Computed values

Crystal & Space group & Theory & Average DOS within approximately ±0.2 eV of the Fermi level [states/eV per atom] \\
\hline
Ti2ZrLuP2 & I4mm & DFT-PBEsol & 0.721 \\